Simulation summary

Task: estimate the PBEsol result for the (010) surface plane of platinum bismuth antimonide Pt₃BiSb₂ (Cmcm).
Answer: E_vac − E_F 4.0 eV

Q: What does r2SCAN give for the (001) surface of AgSbO3 (C2/m)?
A: The E_vac − E_VBM is 5.5 eV.